Computed values

The reaction AlMe2(OiPr) → AlMe(OiPr)* + Me* (AlMe2(OiPr) = isopropoxodimethylaluminium) at a full inhibitor layer of butanethiol (bound by BuSH → C4H9S* + ½ H2; 5.7 per nm²) on pristine Ru(0001) (1.57 nm² periodic slab, gas held at 10 Pa) was studied in transition-state theory on r2SCAN+rVV10 (remark: not checked against measurements; an unconfirmed saddle; the inhibitors move aside, over an unknown barrier; the product can fall back, so it assumes a further step that takes 1 s; with estimated vibrations), where its log10 of the net rate per site in s⁻¹, ignoring competing reactions (150 °C) equals -29.8, its log10 of the net rate per site in s⁻¹, ignoring competing reactions (250 °C) equals -27.1 and its log10 of the net rate per site in s⁻¹, ignoring competing reactions (350 °C) equals -25.2. The reaction O-H* + HfCp2Me2 → O-Hf(C5H5)2Me* + CH4 (HfCp2Me2 = bis(cyclopentadienyl)dimethylhafnium) at a full inhibitor layer of acetylacetone (enol) (bound by Hacac + OH* → C5H7O2* + H2O; 3.3 per nm²), less one molecule per cell, on amorphous HfO2 with 6.7 OH per nm² (1.19 nm² cell, gas at 10 Pa) was studied in transition-state theory on ωB97M-V//r2SCAN+rVV10 (remark: not checked against measurements; a higher saddle may lie on the way; a spectator ligand has slipped on or left its metal; an unconfirmed saddle; one patch of a glass that a learned potential made; the separated products may be too high; with estimated vibrations), where its log10 of the net rate per site in s⁻¹, ignoring competing reactions (150 °C) equals -25.1, its log10 of the net rate per site in s⁻¹, ignoring competing reactions (250 °C) equals -20.8 and its log10 of the net rate per site in s⁻¹, ignoring competing reactions (350 °C) equals -17.9. The reaction [C5H7O2]* + HfCpCl3 → Cl* + [C5H7O2]Hf(C5H5)Cl2 (HfCpCl3 = trichloro(cyclopentadienyl)hafnium) at a full inhibitor layer of acetylacetone (enol) (bound by Hacac + NH2* → C5H7O2* + NH3; 3.4 per nm²) on amorphous Si$_{3}$N$_{4}$ with 4.3×10¹⁴ cm⁻² NH$_{2}$ and 4.3×10¹⁴ cm⁻² NH (1.16 nm² periodic slab, gas held at 10 Pa) was studied in transition-state theory on HSE06-D3(BJ)//r2SCAN+rVV10 (remark: not checked against measurements; from a constrained structure, not a true saddle; its edge-sharing tetrahedra may be unusually reactive; one patch of a glass that a learned potential made; the final products' energy is unknown; the slab has a lower form; with estimated vibrations), where its log10 of the net rate per site in s⁻¹, ignoring competing reactions (150 °C) equals -44.4, its log10 of the net rate per site in s⁻¹, ignoring competing reactions (250 °C) equals -36.6 and its log10 of the net rate per site in s⁻¹, ignoring competing reactions (350 °C) equals -31.3. The reaction Ru(dmpd)* + H2 → RuH(dmpd)* + H* (with that H on an atom that held the fragment) on amorphous SiO2 with 4.1 OH per nm², carrying the product of O-H* + Ru(dmpd)2 → O-Ru(dmpd)* + Hdmpd (1.45 nm² cell, gas at 10 Pa) was studied in transition-state theory on ωB97M-V//r2SCAN+rVV10 (remark: not checked against measurements; one patch of a glass that a learned potential made; the precursor's own reaction is doubtful; the product can fall back, so it assumes a further step that takes 1 s; the slab has a lower form), where its log10 of the net rate per site in s⁻¹, ignoring competing reactions (150 °C) equals -9.0, its log10 of the net rate per site in s⁻¹, ignoring competing reactions (250 °C) equals -9.3, its log10 of the net rate per site in s⁻¹, ignoring competing reactions (350 °C) equals -9.5 and its log10 of the net rate per site in s⁻¹, ignoring competing reactions (450 °C) equals -9.6.